compound, case, functional, remark, result
gas-phase silylation Ru(Me-amd)2(CO)2 + Si2H6 → Ru(Me-amd)(SiH3)(CO)2 + SiH3N(C(CH3)(NCH3))(CH3), "Me-amd: N,N'-dimethylacetamidinate", transition-state theory with Eckart tunneling on ωB97M-V//ωB97X-D3(BJ), not checked against measurements, "log10 k at 100 °C (high-pressure limit, k in cm³ molecule⁻¹ s⁻¹) -31.2; log10 k at 200 °C (high-pressure limit, k in cm³ molecule⁻¹ s⁻¹) -28.0; log10 k at 300 °C (high-pressure limit, k in cm³ molecule⁻¹ s⁻¹) -25.9; log10 k at 400 °C (high-pressure limit, k in cm³ molecule⁻¹ s⁻¹) -24.4"
the gas-phase ligand exchange MoOF4 + SiH(CH3)3 → MoH(O)F3 + SiF(CH3)3, -, transition-state theory with Eckart tunneling on r2SCAN-D4//ωB97X-D3(BJ), "not checked against measurements; part of the path wasn't followed, so the barrier may be higher", "log10 k at 100 °C (high-pressure limit, k in cm³ molecule⁻¹ s⁻¹) -23.4; log10 k at 200 °C (high-pressure limit, k in cm³ molecule⁻¹ s⁻¹) -21.6; log10 k at 300 °C (high-pressure limit, k in cm³ molecule⁻¹ s⁻¹) -20.4; log10 k at 400 °C (high-pressure limit, k in cm³ molecule⁻¹ s⁻¹) -19.5"
the gas-phase protolysis MoF6 + HN(CH3)2 → Mo(N(CH3)2)F5 + HF, -, transition-state theory with Eckart tunneling on CCSD(T)//ωB97X-D3(BJ), "the same calculation in ωB97M-V missed its lab check on rates; its basis overbinds saddles with such heavy atoms, so the barrier is probably too low", "log10 k at 100 °C (high-pressure limit, k in cm³ molecule⁻¹ s⁻¹) -20.1; log10 k at 200 °C (high-pressure limit, k in cm³ molecule⁻¹ s⁻¹) -18.9; log10 k at 300 °C (high-pressure limit, k in cm³ molecule⁻¹ s⁻¹) -18.1; log10 k at 400 °C (high-pressure limit, k in cm³ molecule⁻¹ s⁻¹) -17.5"
gas-phase reaction MoOF4 + Si(OH)(NH2)3 → MoO(OSi(NH2)3)F3 + HF, second reactant: a molecular model of a silanol on nitride; surface modeled: silicon nitride, transition-state theory with Eckart tunneling on r2SCAN-D4//ωB97X-D3(BJ), not checked against measurements, "log10 k at 100 °C (high-pressure limit, k in cm³ molecule⁻¹ s⁻¹) -14.3; log10 k at 200 °C (high-pressure limit, k in cm³ molecule⁻¹ s⁻¹) -14.5; log10 k at 300 °C (high-pressure limit, k in cm³ molecule⁻¹ s⁻¹) -14.7; log10 k at 400 °C (high-pressure limit, k in cm³ molecule⁻¹ s⁻¹) -14.8"
metathesis reaction Ga(CH3)3 + SiH2I2 → Ga(CH3)2I + SiH2ICH3 in the gas phase, -, transition-state theory with Eckart tunneling on r2SCAN-D4//ωB97X-D3(BJ), not checked against measurements, "log10 k at 100 °C (high-pressure limit, k in cm³ molecule⁻¹ s⁻¹) -27.1; log10 k at 200 °C (high-pressure limit, k in cm³ molecule⁻¹ s⁻¹) -24.5; log10 k at 300 °C (high-pressure limit, k in cm³ molecule⁻¹ s⁻¹) -22.8; log10 k at 400 °C (high-pressure limit, k in cm³ molecule⁻¹ s⁻¹) -21.6"
gas-phase oxidative addition WCp2 + NH3 → WH(NH2)Cp2, -, transition-state theory with Eckart tunneling on PW6B95-D3(BJ)//ωB97X-D3(BJ), "the same calculation in ωB97M-V missed its lab check on rates; needs a change of spin, so may be far slower; may be far slower at low pressure; strong spin-orbit coupling is left out", log10 of the singlet-channel high-pressure limiting rate coefficient in cm³ molecule⁻¹ s⁻¹ at 100 °C -17.7; log10 of the singlet-channel high-pressure limiting rate coefficient in cm³ molecule⁻¹ s⁻¹ at 200 °C -17.0; log10 of the singlet-channel high-pressure limiting rate coefficient in cm³ molecule⁻¹ s⁻¹ at 300 °C -16.4; log10 of the singlet-channel high-pressure limiting rate coefficient in cm³ molecule⁻¹ s⁻¹ at 400 °C -16.0
the gas-phase silylation SiH2Cl2 + Si2H6 → SiH3SiH2Cl + SiH3Cl, -, transition-state theory with Eckart tunneling on ωB97M-V//ωB97X-D3(BJ), not checked against measurements, "log10 k at 100 °C (high-pressure limit, k in cm³ molecule⁻¹ s⁻¹) -46.9; log10 k at 200 °C (high-pressure limit, k in cm³ molecule⁻¹ s⁻¹) -40.0; log10 k at 300 °C (high-pressure limit, k in cm³ molecule⁻¹ s⁻¹) -35.5; log10 k at 400 °C (high-pressure limit, k in cm³ molecule⁻¹ s⁻¹) -32.3"
gas-phase metathesis Si(CH3)3(N(CH3)2) + BH3 → SiH(CH3)2(N(CH3)2) + BH2CH3, -, transition-state theory with Eckart tunneling on r2SCAN-D4//ωB97X-D3(BJ), not checked against measurements, "log10 k at 100 °C (high-pressure limit, k in cm³ molecule⁻¹ s⁻¹) -18.9; log10 k at 200 °C (high-pressure limit, k in cm³ molecule⁻¹ s⁻¹) -18.0; log10 k at 300 °C (high-pressure limit, k in cm³ molecule⁻¹ s⁻¹) -17.4; log10 k at 400 °C (high-pressure limit, k in cm³ molecule⁻¹ s⁻¹) -16.9"